PBEsol run on orthorhombic V₅Pd [#65], -0.75% uniaxial strain parallel to [001] finished: volume = 13.1 Å³/atom
optB88-vdW run on tetragonal Ca₄GeTe₅ [#139] (remark: doubtful) finished: hole mass (harmonic mean over directions) = 0.146 m_e
optPBE-vdW run on monoclinic Sn₄S₂SeTe [#12] finished: formation energy = -0.46 eV/atom
PBEsol+U run on Gd5AsSb4 [I4/mmm] finished: density of states within about 0.2 eV of the Fermi level = 0.151 states/eV per atom, spin polarisation near the Fermi level = 9.79 %, largest spin moment on one atom = 7.070 μB
HSE06 run on orthorhombic BeZnSe₂ [#31] finished: calculated smallest direct gap = 3.400 eV
PET-OMAD-S (machine-learned potential) run on MgSe [R3m] finished: elastic Debye temperature = 203.2 K
r2SCAN run on trigonal Pt₂Rh [#164] finished: density = 18.45 g/cm³, mean distance to the nearest neighbour = 2.722 Å, lattice constant a = 2.758 Å, lattice constant c = 6.735 Å, mean distance from the Rh site to its 12 nearest neighbours = 2.740 Å
PET-OMat-S (machine-learned potential) run on Cu2ZnPbTe4 [I-42m] finished: elastic constant C44 = 19.29 GPa, Poisson's ratio (Hill average) = 0.351, longitudinal speed of sound in a polycrystal = 3.156 km/s, transverse speed of sound in a polycrystal = 1.511 km/s, elastic Debye temperature = 162.4 K
PBEsol run on orthorhombic Li₆ZrSn [#38] finished: bulk modulus = 29 GPa
Stillinger-Weber (force field) run on Hg6S5Se [P31m] finished: elastic constant C44 = 20.98 GPa, Poisson's ratio (Hill average) = 0.341, longitudinal speed of sound in a polycrystal = 3.515 km/s, transverse speed of sound in a polycrystal = 1.726 km/s, elastic Debye temperature = 195.8 K
r2SCAN run on monoclinic Zr₃Rh₆Fe₂Co [#12] (remark: not the ground state; doubtful) finished: bulk modulus = 191 GPa
PBEsol run on B4PAs2Sb [Pmm2] (remark: without LO-TO splitting) finished: highest zone-center phonon frequency = 756 cm-1
PBEsol run on hexagonal BaAl₂O₄ [#182], -1.5% uniaxial strain parallel to [11̄00] finished: energy relative to the unstrained cell = 1.134 meV/atom, uniaxial stress, positive in tension = -1.647 GPa
PET-MAD-S 1.6 (machine-learned potential) run on Pt [Fm-3m], +1% uniaxial strain along [111] finished: energy relative to the unstrained cell = 0.507 meV/atom, uniaxial stress, positive in tension = 1.041 GPa
r2SCAN run on orthorhombic In₄AlSb₃As₂ [#44] (remark: doubtful: the gap is so narrow that the bands may be inverted) finished: mean electron effective mass = 0.02 m_e
PET-MAD-S 1.6 (machine-learned potential) run on monoclinic MgZnHg₄Se₄Te₂ [#8], under 2 GPa pressure (remark: without LO-TO splitting) finished: highest zone-center phonon frequency = 287 cm-1
PBEsol run on tetragonal KRb₃Sr₄Bi₄ [#107] finished: transverse speed of sound in a polycrystal = 1.174 km/s, elastic Debye temperature = 109.3 K
evGW0@r2SCAN run on tetragonal scheelite BiVO₄ finished: calculated band gap = 3.81 eV
PET-OMat-S (machine-learned potential) run on TaMoSi3C5 [R3m] finished: volume = 11.7 Å³/atom
HSE06 run on tetragonal ZrNbSe₄ [#119] finished: calculated band gap = 0.00 eV
r2SCAN run on monoclinic SnSiO₄ [#13] finished: formation energy = -2.34 eV/atom
MACE-MPA-0 (machine-learned potential) run on tetragonal V₅RhZn₂ [#115] (remark: without LO-TO splitting) finished: highest zone-center phonon frequency = 210 cm-1
PBEsol run on hexagonal La₂Ni₂GeAs [#187] finished: formation energy = -0.91 eV/atom
DSH+SOC run on monoclinic La₄S₂TeSeH₄ [#12], biaxially strained by -1.5% in the (010) plane finished: calculated smallest direct gap = 2.923 eV
PBEsol run on orthorhombic Cs₂HgClBr₃ [#71] finished: calculated smallest direct gap = 2.144 eV
r2SCAN run on tetragonal MnFeSi₄ [#123] finished: net magnetic moment = 0.15 μB/atom
LDA run on orthorhombic SrCO₃ [#40] (remark: doubtful: it includes the strain energy of another functional's geometry) finished: formation energy = -2.50 eV/atom; vs observed: SrCO3 (Pnma): formation enthalpy = -1220.1 kJ/mol, or -2.5291 eV/atom (298 K)
r2SCAN run on D019 Ti₃Al finished: formation energy = -0.31 eV/atom; vs observed: formation enthalpy = -23.5 kcal/mol, or -0.255 eV/atom (298 K)
r2SCAN run on hexagonal BaPtGa [#194], constrained to the SrPtGa lattice finished: phonon-limited resistivity at 300 K = 28.5 μΩ cm
LDA run on trigonal InGaP₂ [#156], under 1.5 GPa pressure finished: volume = 21.9 Å³/atom
MACE-MPA-0 (machine-learned potential) run on Ag2CuAsTe4 [I-4] finished: volume = 30.7 Å³/atom
PBEsol run on FrCsAgGaCl6 [F-43m] (remark: doubtful) finished: mean electronic relative permittivity = 4.238, long-wavelength refractive index (mean over directions) = 2.059